We ran r²SCAN+rVV10 on rev-vdW-DF2 geometries on an ordered monolayer of the phosphonic acid C2H7O3P (R-PO(OH)2 → RPO3H* + ½ H2, R = ethyl) on bare Cu(100) (5.26 molecules per nm², 2 per cell) (remark: not checked against measurements; a proton has passed between the heads, so the equation gives their average form) and found that its reaction energy per molecule relative to the uncoated surface and gas-phase molecules (negative = favorable) is -2.10 eV.
When an ordered monolayer of the carboxylic acid C13H26O2 (R-COOH → RCOO* + H*, R = dodecyl, H* on a surface anion) on clean (0001) facet of α-phase Al2O3 (molecules packed at 3.41 per nm², 2 to a cell) is calculated with rev-vdW-DF2 (remark: not checked against measurements), the reaction energy per molecule relative to the uncoated surface and gas-phase molecules (negative = favorable) is -3.22 eV and the monolayer formation energy per unit area from the uncoated surface and the gas (negative if favourable) is -11.0 eV/nm².
We ran BEEF-vdW on rev-vdW-DF2 geometries on an ordered monolayer of the carboxylic acid C13H10O2 (R-COOH → RCOO* + ½ H2, R = biphenyl-4-yl) on clean W(110) (molecules packed at 4.04 per nm², 2 to a cell) (remark: not checked against measurements) and found that its reaction energy per molecule relative to the uncoated surface and gas-phase molecules (negative = favorable) is -2.36 eV and its bare-substrate work function is 5.07 eV.